{"formula": "short-circuited RuAl(110)/Hf₀.₅Zr₀.₅O₂(001)/RuAl(110) capacitor with a ferroelectric Pca2_1 film", "case": "8 cation planes thick, ordered alloy, CsCl-type RuAl strained to fit the film, abrupt single-domain model, polarization counted from cubic fluorite, with 1/2 O removed and 1/2 N added for each outermost cation at its top interface, polarized toward the top interface, planes counted from the interface that the polarization points away from", "xc": "r²SCAN+rVV10", "remark": "not checked against measurements", "Fermi-level density of states of cation layer 7 [per eV per cation]": 0.0054, "Fermi-level density of states of cation layer 8 [per eV per cation]": 0.10}
{"formula": "shorted capacitor of tetragonal (P4mm) BaTiO3 (001) on SrO-ended SrRuO3(001) and under TiN(001)", "case": "17 cation planes thick, ending in TiO2, cubic perovskite SrRuO3 and rock-salt TiN strained to fit the film, abrupt single-domain model, polarized away from the top interface, reached by spontaneous reversal from the opposite polarity, planes counted from the interface that the polarization points away from", "xc": "r²SCAN+rVV10", "remark": "not checked against measurements; the top electrode is strained by up to 6.1%", "Fermi-level density of states of cation layer 7 [per eV per cation]": 0.0053, "Fermi-level density of states of cation layer 8 [per eV per cation]": 6.1e-05, "Fermi-level density of states of cation layer 9 [per eV per cation]": 0.0035, "Fermi-level density of states of cation layer 10 [per eV per cation]": 4.1e-05, "Fermi-level density of states of cation layer 11 [per eV per cation]": 0.0025, "Fermi-level density of states of cation layer 12 [per eV per cation]": 3.1e-05}